DFT results

At the r2SCAN+rVV10 level, KAgO(101) grown on ScAl3N4(010) [wurtzite (11-20)] shows a work of separation of 1.15 J/m^2, a shortest nearest-neighbor distance across the interface of 1.76 Å and an interface dipole potential step ΔV of -2.53 eV.
According to HSE06 + SOC, the AlGaN (18.75% Al)/AlGaN (31.25% Al) heterojunction on Al0.1875Ga0.8125N(10−10) has a conduction band lineup (Al0.3125Ga0.6875N measured from Al0.1875Ga0.8125N) of 0.120 eV, a computed band gap Eg of Al0.1875Ga0.8125N of 3.62 eV and a computed band gap Eg of Al0.3125Ga0.6875N of 3.82 eV.
At the r2SCAN+rVV10 level, NbAu2(10-10) grown on MgO2H2(0001) (remark: this method failed a lab check: work of separation) shows a work of separation of 1.87 J/m^2.
According to r2SCAN+rVV10, TaN-terminated ε-TaN-type tantalum nitride (11−21) with a chromium(110) overlayer has a work of separation of 3.49 J/m^2, a work of adhesion (limited to the metal's work of cohesion) of 3.49 J/m^2, a θc of 83.5 degrees and an equilibrium interfacial distance d0 of 2.07 Å.
At the r2SCAN with HSE06 band edges level, the hafnium silicate–AlSr interface (remark: a learned potential made the glass; doubtful) shows a hole barrier height of 5.10 eV.
According to r2SCAN+rVV10, Fm-3m SrS(100) on Fm-3m GeTe(100), fit 2 has a work of separation of 0.441 J/m^2, a shortest nearest-neighbor distance across the interface of 2.49 Å and an interface dipole potential step ΔV of -0.901 eV.
At the r2SCAN+rVV10 level, strontium sulfide (100) grown on boron arsenide (100) shows a work of separation of 0.787 J/m^2, a shortest nearest-neighbor distance across the interface of 1.94 Å and an interface dipole potential step ΔV of -1.82 eV.
At the r2SCAN level, the (015) surface of NbV2W7 (space group P2/m) shows a specific surface energy of 3.27 J/m^2.
At the r2SCAN+rVV10 with HSE06 band edges level, the tetragonal molybdenum dioxide (101)/trigonal germanium dioxide (10-10) interface (remark: this method failed a lab check: a barrier's change between two metals on one substrate) shows an electron barrier height of 0.564 eV and a hole barrier height of 4.87 eV.
According to r2SCAN, the gadolinium monosilicide/beryllium telluride (001) interface has an interface energy of -0.0318 J/m^2.
At the r2SCAN+rVV10 level, Zr3Al3C5(0001) grown on aluminum antimonide (111)B shows a shortest nearest-neighbor distance across the interface of 2.26 Å and an interface dipole potential step ΔV of -1.06 eV.
According to r2SCAN+rVV10, Fm-3m Au(111) on C2/c YNbO4(010) (remark: this method failed a lab check: work of separation) has a work of separation of 0.518 J/m^2.